Calculated properties

r²SCAN+rVV10 predicts that BaMgAs2 [Fmm2, orthorhombic] has an imaginary dielectric function ε_2 (interband only) at 0.5 eV of 10, an imaginary dielectric function ε_2 (interband only) at 0.75 eV of 8.7, an imaginary dielectric function ε_2 (interband only) at 1 eV of 7.9, an imaginary dielectric function ε_2 (interband only) at 1.25 eV of 7.3, an imaginary dielectric function ε_2 (interband only) at 1.5 eV of 7.0 and an imaginary dielectric function ε_2 (interband only) at 2 eV of 2.9.
r2SCAN predicts that PtZnSi [Pnma, orthorhombic] has an imaginary dielectric function ε_2 (interband only) at 3 eV of 12 and an imaginary dielectric function ε_2 (interband only) at 5 eV of 9.4.
r²SCAN+rVV10 predicts that La4PtTe3 [Cmmm, orthorhombic] has an imaginary dielectric function ε_2 (interband only) at 3 eV of 8.9 and an imaginary dielectric function ε_2 (interband only) at 5 eV of 7.8.
r2SCAN gives HoRh6Ge4 [P-6m2, hexagonal] an imaginary dielectric function ε_2 (interband only) at 0.5 eV of 40, an imaginary dielectric function ε_2 (interband only) at 0.75 eV of 42, an imaginary dielectric function ε_2 (interband only) at 1 eV of 36, an imaginary dielectric function ε_2 (interband only) at 1.25 eV of 32, an imaginary dielectric function ε_2 (interband only) at 1.5 eV of 26 and an imaginary dielectric function ε_2 (interband only) at 2 eV of 20.
r2SCAN predicts that FePS [Pmn2_1, orthorhombic] has an imaginary dielectric function ε_2 (interband only) at 0.5 eV of 15, an imaginary dielectric function ε_2 (interband only) at 0.75 eV of 15, an imaginary dielectric function ε_2 (interband only) at 1 eV of 9.3, an imaginary dielectric function ε_2 (interband only) at 1.25 eV of 7.9, an imaginary dielectric function ε_2 (interband only) at 1.5 eV of 8.8 and an imaginary dielectric function ε_2 (interband only) at 2 eV of 10.
r2SCAN predicts that La4Ir3 [I-43d, cubic] has an imaginary dielectric function ε_2 (interband only) at 3 eV of 18 and an imaginary dielectric function ε_2 (interband only) at 5 eV of 9.3.
r2SCAN gives Ca3Pd2Ga4 [C2/m] an imaginary dielectric function ε_2 (interband only) at 0.5 eV of 71, an imaginary dielectric function ε_2 (interband only) at 0.75 eV of 50, an imaginary dielectric function ε_2 (interband only) at 1 eV of 43, an imaginary dielectric function ε_2 (interband only) at 1.25 eV of 29, an imaginary dielectric function ε_2 (interband only) at 1.5 eV of 23 and an imaginary dielectric function ε_2 (interband only) at 2 eV of 15.
r2SCAN predicts that YMg4Cu2 [P4_2/mnm, tetragonal] has an imaginary dielectric function ε_2 (interband only) at 3 eV of 8.2 and an imaginary dielectric function ε_2 (interband only) at 5 eV of 2.9.
r2SCAN predicts that V2RhIr5 [Amm2] has an imaginary dielectric function ε_2 (interband only) at 0.5 eV of 42, an imaginary dielectric function ε_2 (interband only) at 0.75 eV of 40, an imaginary dielectric function ε_2 (interband only) at 1 eV of 37, an imaginary dielectric function ε_2 (interband only) at 1.25 eV of 45, an imaginary dielectric function ε_2 (interband only) at 1.5 eV of 51 and an imaginary dielectric function ε_2 (interband only) at 2 eV of 54.
r2SCAN predicts that Mg3Ag2Ga4 [C2/m, monoclinic] has an imaginary dielectric function ε_2 (interband only) at 3 eV of 15 and an imaginary dielectric function ε_2 (interband only) at 5 eV of 2.9.
r2SCAN predicts that La2IrInC [P4/mmm, tetragonal] has an imaginary dielectric function ε_2 (interband only) at 3 eV of 8.6 and an imaginary dielectric function ε_2 (interband only) at 5 eV of 6.0.
r2SCAN gives YRhZn3 [P2_1/m, monoclinic] an imaginary dielectric function ε_2 (interband only) at 3 eV of 14 and an imaginary dielectric function ε_2 (interband only) at 5 eV of 6.5.
r2SCAN predicts that ScNiSi2 [Immm, orthorhombic] has an imaginary dielectric function ε_2 (interband only) at 0.5 eV of 44, an imaginary dielectric function ε_2 (interband only) at 0.75 eV of 29, an imaginary dielectric function ε_2 (interband only) at 1 eV of 21, an imaginary dielectric function ε_2 (interband only) at 1.25 eV of 22, an imaginary dielectric function ε_2 (interband only) at 1.5 eV of 23 and an imaginary dielectric function ε_2 (interband only) at 2 eV of 19.
r2SCAN gives Ag2Au3Zn3 [Immm, orthorhombic] an imaginary dielectric function ε_2 (interband only) at 0.5 eV of 101, an imaginary dielectric function ε_2 (interband only) at 0.75 eV of 35, an imaginary dielectric function ε_2 (interband only) at 1 eV of 19, an imaginary dielectric function ε_2 (interband only) at 1.25 eV of 9.4, an imaginary dielectric function ε_2 (interband only) at 1.5 eV of 6.2 and an imaginary dielectric function ε_2 (interband only) at 2 eV of 7.6.
r2SCAN gives Ru7B3 [P6_3mc, hexagonal] an imaginary dielectric function ε_2 (interband only) at 0.5 eV of 175, an imaginary dielectric function ε_2 (interband only) at 0.75 eV of 99, an imaginary dielectric function ε_2 (interband only) at 1 eV of 82, an imaginary dielectric function ε_2 (interband only) at 1.25 eV of 64, an imaginary dielectric function ε_2 (interband only) at 1.5 eV of 57 and an imaginary dielectric function ε_2 (interband only) at 2 eV of 28.
r2SCAN gives Hf3Ni4Ge4 [Immm, orthorhombic] an imaginary dielectric function ε_2 (interband only) at 3 eV of 15 and an imaginary dielectric function ε_2 (interband only) at 5 eV of 12.